compound & space group & case & method & remark & result \\
\hline
NaCl-type protactinium nitride & - & - & r2SCAN & - & density of electronic states g(E) within roughly 0.4 eV on either side of the Fermi level 0.625 states/eV per atom \\
B2 AlRh & Pm-3m & Mo substituting for Al, 25% Mo & PW91 & - & density of electronic states g(E) within roughly 0.4 eV on either side of the Fermi level 0.843 states/eV per atom; spin polarization near E$_{F}$ 33.50 %; total magnetic moment per cell 1.917 μB; largest single-site spin moment (m$_{max}$) 1.085 μB \\
HfB$_{2}$ (hafnium diboride) & Cmmm & - & PBEsol & - & density of electronic states g(E) within roughly 0.4 eV on either side of the Fermi level 0.093 states/eV per atom \\
Ta2W2Mo & R3m & Ag substituting for Mo, 1 in 7 & revPBE & - & density of electronic states g(E) within roughly 0.4 eV on either side of the Fermi level 0.582 states/eV per atom \\
Hf3WAl2C2 & P3m1 & Si substituting for C (next to 3 Hf and 3 W), 25% Si & PBE & - & density of electronic states g(E) within roughly 0.4 eV on either side of the Fermi level 0.411 states/eV per atom \\
ordered TiTa$_{0.5}$Nb$_{0.5}$Al$_{6}$ & Pmmm & neutral tantalum antisite on the titanium site (Ta$_{Ti}$), supercell of 32 atoms & LDA & - & density of electronic states g(E) within roughly 0.4 eV on either side of the Fermi level 0.283 states/eV per atom \\
sudovikovite (platinum diselenide) & - & neutral platinum antisite on the selenium site (Pt$_{Se}$), (0001)-oriented, in-plane biaxial strain of +2.4%, supercell size 27 atoms & optB88-vdW & - & density of electronic states g(E) within roughly 0.4 eV on either side of the Fermi level 0.243 states/eV per atom \\
ZrCl$_{3}$ (zirconium trichloride) & P6$_{3}$/mcm & titanium-on-zirconium substitution (Ti$_{Zr}$), 25% Ti substitution & PBE & doubtful & density of electronic states g(E) within roughly 0.4 eV on either side of the Fermi level 0.293 states/eV per atom; spin polarization near E$_{F}$ 47.92 %; total magnetic moment per cell 0.660 μB; largest single-site spin moment (m$_{max}$) 0.528 μB \\
TaMo$_{3}$Se$_{8}$ & Cm & - & r²SCAN+D3(BJ) & - & density of electronic states g(E) within roughly 0.4 eV on either side of the Fermi level 0.315 states/eV per atom \\
SnGe7 & R3m & neutral Sn-on-Ge antisite (site 6 of 7), 32-atom cell & PBEsol & - & density of electronic states g(E) within roughly 0.4 eV on either side of the Fermi level 0.078 states/eV per atom \\
Al$_{8}$C$_{3}$Si$_{3}$ & Cm & - & PBE & - & density of electronic states g(E) within roughly 0.4 eV on either side of the Fermi level 0.190 states/eV per atom \\
Ag$_{2}$CuSn & Pmm2 & gold-on-silver substitution (Au$_{Ag}$) (site 1 of 3), 6.25% Au substitution & PW91 & - & density of electronic states g(E) within roughly 0.4 eV on either side of the Fermi level 0.275 states/eV per atom \\
Re$_{2}$MoO$_{9}$ & Cmmm & neutral oxygen vacancy (V$_{O}$) (site 3 of 4), supercell of 24 atoms & BLYP & doubtful & density of electronic states g(E) within roughly 0.4 eV on either side of the Fermi level 0.385 states/eV per atom \\
WMo2 & C2/m & - & PBEsol & - & density of electronic states g(E) within roughly 0.4 eV on either side of the Fermi level 0.582 states/eV per atom \\
ZrMoN$_{2}$ & P$\bar{6}$ & neutral molybdenum vacancy (V$_{Mo}$) (site 2 of 3), supercell of 36 atoms & PBE & - & density of electronic states g(E) within roughly 0.4 eV on either side of the Fermi level 0.344 states/eV per atom \\
TaMoSSe$_{3}$ & P3m1 & neutral molybdenum vacancy (V$_{Mo}$), supercell of 24 atoms & optB88-vdW & - & density of electronic states g(E) within roughly 0.4 eV on either side of the Fermi level 0.678 states/eV per atom \\
fluorite-type PtSn$_{2}$ & - & neutral tin antisite on the platinum site (Sn$_{Pt}$), supercell of 24 atoms & PBE & doubtful & density of electronic states g(E) within roughly 0.4 eV on either side of the Fermi level 0.486 states/eV per atom \\
VAlSb & P3$_{1}$12 & - & LDA & - & density of electronic states g(E) within roughly 0.4 eV on either side of the Fermi level 0.603 states/eV per atom; spin polarization near E$_{F}$ 6.47 %; largest single-site spin moment (m$_{max}$) 0.340 μB \\
BaAu5 & P6/mmm & Sr substituting for Ba, 1 in 6 & PBEsol & doubtful & density of electronic states g(E) within roughly 0.4 eV on either side of the Fermi level 0.356 states/eV per atom \\
cubic lutetium dihydride & - & neutral hydrogen vacancy (V$_{H}$), supercell of 24 atoms & r2SCAN & - & density of electronic states g(E) within roughly 0.4 eV on either side of the Fermi level 0.221 states/eV per atom \\
bunsenite (nickel oxide) & - & - & vdW-DF2 & doubtful & density of electronic states g(E) within roughly 0.4 eV on either side of the Fermi level 0.975 states/eV per atom \\
MgHf$_{2}$N$_{3}$I & P4/mmm & - & r2SCAN & - & density of electronic states g(E) within roughly 0.4 eV on either side of the Fermi level 0.185 states/eV per atom \\
Pt$_{3}$Pd$_{3}$GeSi$_{2}$ & P31m & neutral silicon antisite on the palladium site (Si$_{Pd}$), supercell of 27 atoms & PBE & - & density of electronic states g(E) within roughly 0.4 eV on either side of the Fermi level 0.300 states/eV per atom \\
Au2Cu2In3Sn & P3m1 & - & r²SCAN+D3(BJ)-ATM+SOC & - & density of electronic states g(E) within roughly 0.4 eV on either side of the Fermi level 0.372 states/eV per atom \\